OH-terminated m-ZrO2(-111) (4.5 bridging OH nm⁻²), O atom (bonded to C and Si, and to Zr of the surface; one of 3 alike) of intact adsorbed Si(OEt)4, surface coverage 0.75 nm⁻² by r2SCAN+rVV10 (remark: a bond of the surface opens) → length of the O–C bond 1.45 Å, length of the O–Si bond 1.73 Å, O–Zr bond length to the surface 2.33 Å, height z (z = 0 at the top heavy atom of the adsorbate-free surface) 0.7 Å
silanol-terminated SiO2(101) in the α-cristobalite structure, αOH = 4.9 OH/nm² (single silanols only), reaction O-SiH2Me* + O3 → O-SiHMe(OOOH)* (oxidant's insertion; following O-H* + SiH3Me → O-SiH2Me* + H2; the grafted Si is bonded to one O of the surface), 1.63 nm² surface cell by transition-state theory on HSE06-D3(BJ)//r2SCAN+rVV10 (remark: not checked against measurements; one determinant describes ozone poorly) → log10 of the number of barrier crossings per second per free site from the gas at 1 Torr, 100 °C 0.5, log10 of the number of barrier crossings per second per free site from the gas at 1 Torr, 200 °C 0.7, log10 of the number of barrier crossings per second per free site from the gas at 1 Torr, 300 °C 0.8, log10 of the number of barrier crossings per second per free site from the gas at 1 Torr, 400 °C 0.9, log10 of the surface reaction rate constant in s⁻¹, starting from the adsorbed state, at 100 °C 7.7, log10 of the surface reaction rate constant in s⁻¹, starting from the adsorbed state, at 200 °C 8.4
monoclinic HfO2 (P21/c), S on O's site next to a vacancy of O, charge +1, spin 1/2, on the O site with 3 Hf at a mean 2.08 Å and the O site with 3 Hf at a mean 2.08 Å, about C1 symmetry, nucleus: Hf with 7 O at 2.04 to 2.24 Å, 3.47 Å from the atom with the most spin by DFT-HSE06 → ∫(ρ↑ − ρ↓) dV over the atom's Voronoi cell 0.004 electrons, integrated d spin density inside the atomic PAW sphere 0.003 electrons
Rh(MeCp)(chd) adsorbed on Rh(111) precovered with 7.6 O per nm², 1.57 nm² cell, chd: 1,3-cyclohexadiene by RPBE//rev-vdW-DF2 (remark: the same calculation in rev-vdW-DF2 missed its lab check on clean surfaces; includes a transfer of charge that depends on the cell, and is probably overstated; the layer has a lower arrangement that the search missed; the search may have missed a lower arrangement of the layer) → adsorption energy E_ads (negative = bound) 0.09 eV
CH3OH* → CH2OH* + H* on Mo(321) already carrying 6.3 × 10¹⁴ I adatoms/cm², surface cell area 1.11 nm² by r2SCAN+rVV10//rev-vdW-DF2 (remark: the same calculation in rev-vdW-DF2 missed its lab check on clean surfaces' barriers; the layer rearranges into a higher form than its reference, and a lower one may exist) → forward activation barrier from the adsorbed reactant 1.09 eV, Ea,rev (from separately adsorbed products) 1.20 eV, transition-state level on the energy profile, with the gas-phase reactant as zero 0.23 eV, ETS(covered) − ETS(clean), both relative to the gas phase 0.74 eV
aqueous Si(OH)3-CH2F, before any attack on the bond shown by the dash by ωB97M-V/SMD//B3LYP-D4 → Wiberg index of the scissile Si–C bond to the leaving group 0.74, IAO atomic charge at the Si centre 1.86 e, q_IAO(leaving C) -0.39 e, E_HOMO -10.882 eV, lowest unoccupied molecular orbital (LUMO) energy (state may be diffuse) 0.704 eV
hexagonal vanadium nitride (P-6m2, No. 187), Re diffusion via vacancies, at a V lattice site with a paired V vacancy, rich limits bounded by the pure elements or by spontaneously forming vacancies, no competing compounds included by RPBE on r2SCAN geometries (remark: the same calculation in r2SCAN missed its lab check; diffusion in real samples may be far faster) → V-rich activation energy for diffusion via equilibrium vacancies 6.36 eV, N-rich activation energy for diffusion via equilibrium vacancies 4.42 eV
an N vacancy with added 2 H near the interface of Al2SiO5 on GaN(0001), 1.5 Å into the GaN from interface 1, the Ga face, (0001), of GaN against Al2SiO5 by DFT-r2SCAN (remark: one site in one model; the defect moves or rebonds away from this site; this method missed its lab check) → relaxed O-H bond length, charge +3 0.993 Å, ωe of the O-H stretch, charge state +3 3245 1/cm, anharmonic ν̃(O–H) stretch, charge state +3 2938 1/cm, harmonic O–D stretching frequency, charge state +3 2363 1/cm, anharmonic O–D stretching-mode wavenumber (q = +3) 2202 1/cm
gaseous AlF3(C2H4), name: (ethylene)trifluoroaluminium by G0W0@ωB97X-D3(BJ)//ωB97X-D3(BJ) (remark: not checked against measurements) → EB of occupied level 14 (numbered from the HOMO, degenerate levels grouped) 36.1 eV
otherwise H-covered Ge(001) with a (2×1) reconstruction, reaction BCl3(g) → BCl2* + Cl* (dissociative adsorption; BCl2 goes to the Ge atom and Cl to the Sn atom) at the two atoms of one dimer (bare Ge and bare Sn), 2.56 nm² surface cell by r2SCAN+rVV10 (remark: not checked against measurements) → adsorption energy before reaction (negative if bound) -0.73 eV, reaction energy relative to the separated reactants -1.48 eV
Si3H8(a) → SiH3SiH2SiH2(a) + H(a) on Si-terminated t-WSi2(112) predosed to a coverage of 6.4 Br atoms/nm², surface cell area 1.24 nm² by harmonic transition-state theory on RPBE//rev-vdW-DF2 (remark: the layer has a lower arrangement that the search missed; the surface itself rearranges; the layer rearranges into a higher form than its reference, and a lower one may exist; the saddle is mainly another motion than the bond's breaking) → decadic logarithm of the reactive sticking coefficient at 300 °C in the absence of blocking by the layer -25.5
In-Ga-Zn oxide (amorphous, 2:1:2 metal atomic ratio), O atom (bonded to 2 In and 1 Ga; 3.26 Å from the defect) at an O vacancy holding one H (charge +1; as H on metal; the missing O was bonded to 3 In and 1 Zn; nearest metals In at 1.8 Å, Zn at 2.0 Å, In at 2.2 Å, Ga at 3.5 Å and Zn at 3.7 Å) by HSE06 on r2SCAN geometries (remark: such values missed their lab check; a learned potential made the glass; includes a lasting rearrangement of the glass) → electric quadrupole coupling constant C_Q of the O-17 nucleus 5.72 MHz
a-InZnO (In:Zn = 1:1), O atom (bonded to 3 In; to 3 In and 1 Zn without the defect; 2.59 Å from the defect) at an O vacancy (charge +2; the missing O was bonded to 1 In and 2 Zn; nearest metals Zn at 2.1 Å, Zn at 2.1 Å, In at 2.5 Å, In at 3.4 Å and Zn at 3.5 Å) by DFT-r2SCAN (remark: such values missed their lab check; a learned potential made the glass) → electric quadrupole coupling constant C_Q of the O-17 nucleus 5.68 MHz, η (EFG) 0.40
gas-phase reaction VCl4 + H2O2 → V(OOH)Cl3 + HCl by ωB97X-D3(BJ) → molar activation entropy from infinitely separated reactants along the doublet reaction path at 1 bar and 298 K -166.9 J/(mol K), ZPE(TS) − ΣZPE(isolated reactants) for the doublet path -5.6 kJ mol⁻¹
bare Ta(110) slab, W atom (in Cl4W; bonded to 4 Cl, and to 4 Ta of the surface) of the adsorbed product of the step WCl5 → WCl4* + Cl*, surface coverage 0.81 nm⁻² by RPBE ΔSCF on r2SCAN+rVV10 geometries (remark: not checked against measurements; the product may have lower forms; less sure for a transition metal in a compound) → shift in W 4f7/2 core ionisation energy (binding energy plus adsorbate-free surface work function) relative to tungsten attached to 6 F in WF6 gas -9.40 eV
Co2Si (Pnma), randomly placed Si atoms on Co sites, 12.0 per 100 lattice sites, or 18% of the Co sites, begun with parallel moments by r2SCAN on PBEsol geometries (remark: any ferromagnetism of this host is weak, and may not be real; a cell changed shape, which a film might not allow; this functional tends to overestimate metals' moments) → mean absolute local magnetic moment 0.25 μ_B, largest local magnetic moment magnitude 1.08 μ_B
•N≡Ga3 dangling bond with an added F, near the interface of Al2O3 on GaN(0001), 1.3 Å into the GaN from its (000-1) nitrogen-face interface with Al2O3 (interface 2) by DFT-HSE06 (remark: one site in one model; a lower structure may be missing; the passivant doesn't stay bonded at the defect; the defect moves or rebonds away from this site; its depth differs with its charge; this method missed its lab check) → -1/-2 CTL relative to the GaN VBM 1.97 eV
Cu(dmap)2 adsorbed on Al-terminated θ-CuAl2(001) precovered with 2.7 CH3CH(CH2)CH3 per nm², 1.83 nm² cell, dmap: 1-dimethylamino-2-propoxide by rev-vdW-DF2 (remark: the surface itself rearranges; the layer rearranges into a higher form than its reference, and a lower one may exist; the search may have missed a lower arrangement of the layer) → smallest bond length between Cu of the adsorbate and Al of the surface 2.33 Å, smallest bond length between O of the adsorbate and Al of the surface 1.82 Å, smallest bond length between N of the adsorbate and Al of the surface 2.25 Å, longest C-C bond length in the adsorbate 1.53 Å, largest Cu-O bond length inside the adsorbate 2.22 Å, largest C-O bond length inside the adsorbate 1.43 Å
WF6 on mixed Cl/NH-terminated β-Si3N4(0001), 6.0 Cl and 6.0 NH per nm², molecular adsorbate, areal density 0.67 nm⁻² by r2SCAN+rVV10 (remark: at best metastable, as a reacted form is lower in r2SCAN+rVV10) → net QTAIM charge of the adsorbate -0.02 e, VL shift upon adsorption -0.03 eV
diamond cubic Si (Fd-3m), Bi on Si's site next to Te on Si's site, charge 0, spin 1/2, about C3v symmetry, nucleus: Si with 4 Si at 2.34 to 2.36 Å, 5.74 Å from the atom with the most spin, mean of 3 alike by DFT-HSE06 (remark: probably depends on the cell's size; the isotropic part lacks core polarization) → ²⁹Si principal hyperfine coupling constant (smallest in magnitude) -21.1 MHz, middle principal silicon-29 HFC value by magnitude -21.3 MHz, largest-magnitude principal value of the ²⁹Si hyperfine tensor -22.3 MHz
amorphous ZrF4 (a-ZrF4), reaction Zr(CH3)4* → Zr vacancy + Zr(CH3)4(g) at a top Zr atom (originally bonded to 6 F), 1.39 nm² surface cell by HSE06-D3(BJ)//r2SCAN+rVV10 (remark: not checked against measurements; one site of one small amorphous model) → desorption energy (E_des) of the etch product 1.31 eV
amorphous In-Ga-Zn oxide (In:Ga:Zn = 5:1:6), Zn atom (bonded to 4 O; 3.22 Å from the defect) at an O vacancy (charge 0; the missing O was bonded to 4 Zn; nearest metals Zn at 1.5 Å, Zn at 1.6 Å, Zn at 1.7 Å, Zn at 2.9 Å and Zn at 3.2 Å) by LAK on r2SCAN geometries (remark: such values missed their lab check; a learned potential made the glass) → electric quadrupole interaction constant C_Q(⁶⁷Zn) 24.0 MHz
product complex for the gas-phase ligand-exchange reaction RuCl4 + Al(C2H5)3 → Ru(C2H5)Cl3 + Al(C2H5)2Cl, multiplicity = 1 by ωB97X-D3(BJ) → q_Hirshfeld (first reactant fragment) -0.19 e
HfO2:S in the polar Pca21 orthorhombic phase, 6.25% anion-site substitution, Hf32O60S4 simulation cell under stress-free conditions, homogeneous 180° switching with the roles of the ferroelectric and spacer layers reversed by DFT (LDA) (remark: not checked against measurements) → ΔE(reversed − initial), same dopant site occupancy 82.0 meV per formula unit, Psp (half the switching charge along c) 56.6 μC/cm2